Calculated properties

[PBEsol+D3(BJ)] CaO3(1 0 0) surface [#41], 11.3 Å film (remark: doubtful: it includes the strain energy of another functional's geometry): surface energy = 0.8 J/m²
[v2-sregTM] Al2ZrSc9 [#123], substitutional Ga on the Al site, 1 in 4: density of states within about 0.4 eV of the Fermi level = 1.322 states/eV per atom
[r2SCAN] Ag9Zn2Ga [P4/mmm], neutral Zn-on-Ag antisite (site 4 of 4), 24-atom cell, from the pure elements: formation energy = 0.0 eV
[PBEsol] Al2PtSr [#166], neutral Sr monovacancy, 32-atom cell: density of states within about 0.4 eV of the Fermi level = 0.517 states/eV per atom
[r2SCAN] Co2Fe3Mn2(1 1 0) surface [#12], 3.8 Å film: mean distance to the nearest neighbour = 2.341 Å, distance between the film's outermost nuclei = 2.909 Å, shortest distance between two atoms = 2.246 Å
[LDA] AgLa4Mg3 [#123], substitutional Hg on the Ag site, 1 in 4: density of states within about 0.4 eV of the Fermi level = 1.029 states/eV per atom
[r²SCAN+rVV10] Ge6SnTe8 [#148]: formation energy = 0.0 eV per atom
[MACE-MPA-0 (machine-learned potential)] CoTeI [#59] (remark: doubtful: it includes the strain energy of another functional's geometry): formation energy = -0.2 eV per atom
[r²SCAN+D3(BJ)-ATM] delafossite copper(I) gallium oxide, substitutional Au on the Ga site, 7.69% Au: net spin moment of the cell = 2 μB, largest spin moment on one atom = 0.800 μB
[r2SCAN] RhV7(1 0 0) surface [#139], 8.4 Å film: work function = 4.7 eV
[PET-OMat-S (machine-learned potential)] Al4Cr2Zr [#139], neutral Zr-on-Al antisite, 28-atom cell, from the pure elements: formation energy = 1.7 eV
[MACE-MPA-0 (machine-learned potential)] YTlGeBr6 [P312], neutral Tl interstitial, 27-atom cell, from the pure elements: formation energy = 0.2 eV
[PBEsol] VCrGe2O8 [Imm2]: volume = 9 Å³ per atom
[r2SCAN] In7AlP8 [Fmm2]: formation energy = -0.4 eV per atom
[HSE06] BiSrSe2F, substitutional Si on the Bi site in a sheet, 1 in 4 (remark: doubtful): net spin moment of the cell = 0.500 μB, largest spin moment on one atom = 0.126 μB, computed widest gap near the Fermi level = 0.200 eV
[LDA] Cu3SbSe4 [#121], substitutional Hf on the Sb site, 1 in 4 (remark: doubtful: it includes the strain energy of another functional's geometry): substitution energy = -2.4 eV